Computed values

Q: What does PBE give for a freestanding sheet of BiSb₃S₃Te₃ (+1.5% biaxial strain in its plane)?
A: The ΔE vs. the undeformed cell is 2.511 meV per atom and the mean in-plane 2D stress (positive = tensile) is 1.011 N/m.

Task: estimate the rev-vdW-DF2 result for PdSeS (Pca2₁, #29) (-3% uniaxial strain along [010]).
Answer: ΔE vs. the undeformed cell 0.835 meV per atom and uniaxial tensile stress (negative in compression) -0.387 GPa

Q: What does PBEsol give for hafnium dioxide (P3₁21, #152) (+4.5% shear strain between [11-20] and [1-100])?
A: The ΔE vs. the undeformed cell is 2.412 meV per atom and the shearing stress is 0.706 GPa.

Task: estimate the SevenNet-0+D3(BJ) (machine-learned potential) result for stannite HgCu₂GeS₄ (I4̄2m, #121) (+1.5% uniaxial strain along [110]).
Answer: ΔE vs. the undeformed cell 0.833 meV per atom and uniaxial tensile stress (negative in compression) 0.919 GPa

Q: What does AM05 give for WGeSi (Amm2, #38) (+1% uniaxial strain along [010])?
A: The ΔE vs. the undeformed cell is 1.842 meV per atom and the uniaxial tensile stress (negative in compression) is 4.200 GPa.

Task: estimate the PET-OMAD-S+D3(BJ) (machine-learned potential) result for Ga₄Se₃S (P3m1, #156) (-4.5% biaxial strain in the (0001) plane).
Answer: ΔE vs. the undeformed cell 40.05 meV per atom and average in-plane stress (tensile positive) -6.941 GPa

Task: estimate the rigid-ion Morse (force field) result for SiGeO₄ (P2₁/c, #14) (+1.5% biaxial strain in the (001) plane).
Answer: ΔE vs. the undeformed cell 5.358 meV per atom and average in-plane stress (tensile positive) 6.161 GPa

Q: What does PET-OMat-S+D3(BJ) (machine-learned potential) give for Mn₂Y₂O₇ (Fd3̄m, #227) (-1.5% uniaxial strain along [001])?
A: The ΔE vs. the undeformed cell is 2.137 meV per atom and the uniaxial tensile stress (negative in compression) is -4.033 GPa.

Task: estimate the PET-MAD-S 1.6 (machine-learned potential) result for SnHfZnMgO₆ (R3, #146) (+2.4% uniaxial strain along [0001]).
Answer: ΔE vs. the undeformed cell 4.105 meV per atom and uniaxial tensile stress (negative in compression) 4.851 GPa

Task: estimate the PBE+D3(BJ) result for GeSi2O6 (C222) (+0.75% biaxial strain in the (001) plane).
Answer: ΔE vs. the undeformed cell 0.450 meV per atom and average in-plane stress (tensile positive) 0.663 GPa

Q: What does PET-OMAD-S (machine-learned potential) give for SnInAu₂Sb₂ (R3m, #160) (-1.5% uniaxial strain along [0001])?
A: The ΔE vs. the undeformed cell is 0.952 meV per atom and the uniaxial tensile stress (negative in compression) is -0.436 GPa.

Q: What does r²SCAN give for W₃NbC₂N₂ (Pmm2, #25) (+2% biaxial strain in the (001) plane, other dimensions held) (remark: doubtful)?
A: The ΔE vs. the undeformed cell is 23.99 meV per atom.

Q: What does PBEsol give for α-trisilicon tetranitride (-1% uniaxial strain along [1-100])?
A: The ΔE vs. the undeformed cell is 1.101 meV per atom and the uniaxial tensile stress (negative in compression) is -3.288 GPa.

Task: estimate the PBE result for delafossite CuAlO2 (R-3m) (+2.4% biaxial strain in the (0001) plane, other dimensions held).
Answer: ΔE vs. the undeformed cell 11.79 meV per atom and average in-plane stress (tensile positive) 7.635 GPa

Task: estimate the SevenNet-0 (machine-learned potential) result for a freestanding sheet of MoSSe (+1% biaxial strain in its plane).
Answer: ΔE vs. the undeformed cell 2.673 meV per atom and mean in-plane 2D stress (positive = tensile) 1.365 N/m

Q: What does PET-OMat-S (machine-learned potential) give for FeLaCa₂O₆ (R3̄, #148) (-3.6% biaxial strain in the (0001) plane)?
A: The ΔE vs. the undeformed cell is 30.10 meV per atom and the average in-plane stress (tensile positive) is -10.14 GPa.

Task: estimate the HSE06 result for FeKTe₂ (C2/c, #15) (+3% biaxial strain in the (010) plane) (remark: doubtful: it includes the strain energy of another functional's geometry).
Answer: ΔE vs. the undeformed cell -6.643 meV per atom

Task: estimate the PET-OMat-S+D3(BJ) (machine-learned potential) result for Cd3ZnS3Se (R3m) (+2.4% biaxial strain in the (10-10) plane).
Answer: ΔE vs. the undeformed cell 7.488 meV per atom and average in-plane stress (tensile positive) 2.009 GPa

Q: What does SevenNet-0 (machine-learned potential) give for Al₂GaInN₄ (Cm, #8) (+1% biaxial strain in the (001) plane)?
A: The ΔE vs. the undeformed cell is 2.252 meV per atom and the average in-plane stress (tensile positive) is 2.924 GPa.

Task: estimate the MACE-MPA-0 (machine-learned potential) result for ScMn4Al8 (I4/mmm) (+0.5% uniaxial strain along [100]).
Answer: ΔE vs. the undeformed cell 0.261 meV per atom and uniaxial tensile stress (negative in compression) 1.137 GPa

Q: What does PBEsol give for Ga₂In₄P₃As₃ (Cm, #8) (+2% uniaxial strain along [001])?
A: The ΔE vs. the undeformed cell is 1.919 meV per atom and the uniaxial tensile stress (negative in compression) is 1.292 GPa.

Task: estimate the MACE-MPA-0 (machine-learned potential) result for trimolybdenum phosphide (I4̄2m, #121) (+1.6% uniaxial strain along [100]).
Answer: ΔE vs. the undeformed cell 1.588 meV per atom and uniaxial tensile stress (negative in compression) 2.248 GPa

Q: What does PET-OMat-S (machine-learned potential) give for WNb (Cmmm, #65) (-0.75% uniaxial strain along [010])?
A: The ΔE vs. the undeformed cell is 0.512 meV per atom and the uniaxial tensile stress (negative in compression) is -1.246 GPa.

Task: estimate the PET-OMat-S (machine-learned potential) result for 2H-germanium (-2% biaxial strain in the (0001) plane).
Answer: ΔE vs. the undeformed cell 8.949 meV per atom and average in-plane stress (tensile positive) -3.141 GPa